DFT (r2SCAN) predicts that a pair made of a substitutional C impurity at the O site and a substitutional N impurity at the O site in baddeleyite (ZrO2) (charge +3, at a 3-fold site of O, C1 symmetry, local vibrational mode: the only one, mainly a stretch of N-C) (remark: its lab check passed, but had no case like this) has a harmonic frequency of 2083 cm^-1, a ν̃_harm (¹⁴N → ¹⁵N at the defect's N) of 2051 cm^-1 and a harmonic LVM frequency (defect carbon as ¹³C instead of ¹²C) of 2039 cm^-1.
hybrid DFT (HSE06) predicts that a substitutional Ge impurity at the Ga site in cubic Ga3AlP4 [#215] (ordered alloy) (remark: a less sure level; may be too deep; this method missed its lab check) has a (1+/0) defect level above the top of the valence band of 2.06 eV and a (1+/0) defect level below the bottom of the conduction band of 0.23 eV.
r2SCAN+rVV10 predicts that the Pt(111)/w-AlN(0001)/Pt(111) capacitor in short circuit (8 cation planes thick, fcc Pt strained to fit the film, abrupt single-domain model, with 1/3 H added for each outermost cation at its top interface, polarized toward the top interface) (remark: not checked against measurements; an electrode reconstructed) has an E⊥ in the film (normal to the film plane, negative if opposing P) of -0.7 MV/cm.
hybrid DFT (HSE06) predicts that a pair made of a substitutional N impurity at the O site and a vacant Al site in θ-Al2O3 (charge +1, spin 1/2, on the Al site with 4 O at a mean 1.77 Å and the O site with 3 Al at a mean 1.83 Å, about C1 symmetry, nucleus: O with 3 Al at 1.74 to 1.90 Å, 2.63 Å from the atom with the most spin) has a ¹⁷O principal hyperfine coupling constant (smallest in magnitude) of -5.06 MHz, an intermediate-magnitude principal value of the ¹⁷O hyperfine tensor of -5.14 MHz, a ¹⁷O HFC principal value Aii (greatest in magnitude) of -14.5 MHz and a core spin-polarisation contribution to A_iso(¹⁷O) of 2.12 MHz.
r2SCAN+rVV10 predicts that a Si atom (bonded to 4 O) of intact adsorbed Si(OEt)4 on bare Ge(100), with buckled dimers (p(2×2)) (coverage 0.78 per nm²) has a length of the shortest silicon–oxygen bond of 1.61 Å, a max. Si-O bond distance of 1.68 Å and a z − z(top heavy atom of the adsorbate-free surface) of 2.6 Å.
harmonic transition-state theory on r2SCAN+rVV10//rev-vdW-DF2 predicts that I transfer to the surface (SiH2I2* → SiH2I* + I*) on the Si-terminated (112) slab of tetragonal MoSi2 with a preadsorbed Br layer of 6.5 atoms nm⁻² (slab cell with a surface area of 1.24 nm²) (remark: the same calculation in rev-vdW-DF2 missed its lab check on clean surfaces' barriers; the layer has a lower arrangement that the search missed; the barrier may be too high, as the path starts above the reactants' lowest state; the surface itself rearranges; the layer rearranges into a higher form than its reference, and a lower one may exist) has a base-10 logarithm of the reaction probability per incident gas molecule at 300 °C, if not blocked by the layer of -21.7.
r2SCAN+rVV10 gives the reaction Al-O + HCl → Al-Cl + H-O of one molecule with one Al-O bond in non-crystalline Al3O3N (at one 1.95 Å bond picked for a low transition state, with the attacked Al bonded to 4 O and 1 N, and the leaving O to 3 Al at angles of 109° and 138° to the bond, in the product) (remark: a learned potential made the glass; other bonds change too; the molecule falls apart with no barrier) an Al···O separation of the attacked centre and the leaving atom of 2.79 Å, a d(Al–Cl) between the attacked atom and the Cl from the molecule of 2.40 Å, a r(Cl_mol···H_transferred) of 1.89 Å and a distance of the transferred hydrogen atom from the leaving oxygen atom of 0.99 Å.
r2SCAN+rVV10 predicts that Pca21 ZrO2 with S replacing 3.12% of the anions (Zr32O62S2 cell relaxed to zero stress, P reversal in 32 f.u., lowest-energy path obtained with no constraints imposed) (remark: not checked against measurements) has a ferroelectric switching barrier of 32.0 meV per formula unit.
HISS predicts that a substitutional N impurity at the O site in HfZrO4 [#7] (at an O site coordinated by 2 Hf and 2 Zr (mean distance 2.19 Å), magnetic moment 1 μB in charge state 0 and 0 μB in charge state -1, metastable configuration in charge state 0) (remark: one charge is never the lowest (negative U); such values missed their lab check) has a luminescence band width at 0 K for capture of an electron by the defect with charge 0 of 0.56 eV.
G0W0@ωB97X-D3(BJ)//ωB97X-D3(BJ) predicts that gaseous TaCl3(OEt) (name: trichloro(ethoxo)tantalum) (remark: not checked against measurements) has an electron binding energy of occupied level 13, numbered downward from the highest with degenerate levels taken together of 14.4 eV, an electron binding energy of occupied level 14, numbered downward from the highest with degenerate levels taken together of 15.6 eV, an electron binding energy of occupied level 15, numbered downward from the highest with degenerate levels taken together of 17.0 eV, an electron binding energy of occupied level 16, numbered downward from the highest with degenerate levels taken together of 17.0 eV, an electron binding energy of occupied level 17, numbered downward from the highest with degenerate levels taken together of 17.1 eV and an electron binding energy of occupied level 18, numbered downward from the highest with degenerate levels taken together of 21.3 eV.
LAK on r2SCAN geometries predicts that an O atom (bonded to 3 In; to 4 In without the defect; 2.88 Å from the defect) at an O vacancy holding two H (charge 0; as two H on metals; the missing O was bonded to 2 In and 1 Zn; nearest metals Zn at 2.0 Å, In at 2.2 Å, In at 2.5 Å, Zn at 2.7 Å and In at 3.5 Å) in amorphous InZnO_x (In/Zn = 5/1) (remark: such values missed their lab check; a learned potential made the glass; includes a lasting rearrangement of the glass) has a ¹⁷O QCC (C_Q) of 2.82 MHz.
PBE0-D3(BJ)/SMD//B3LYP-D4 gives the reaction H2O2 + Sc(OH)2(OScF(OH)(H2O))(H2O) → ScF(OH)(OOH)(H2O) + Sc(OH)3(H2O) in water (in pure water, 1 M undissociated molecules, continuum solvation only) (remark: checked against only a few measurements) a Gibbs free energy of reaction at 25 °C of 28.8 kJ/mol.